r²SCAN+D3(BJ) gives beta-aluminum titanate in Cmcm a volume of 10.1 Å³/atom.